DFT results

Crystal; Case; Method; Remark; Segregation energy from a substitutional site in bulk CuAl2 (negative if bound) (most stable site) [eV]
Ge substituting for Cu at the (211) twin boundary in θ-CuAl2; one solute atom per 0.74 nm²; RPBE; not checked against measurements; -0.18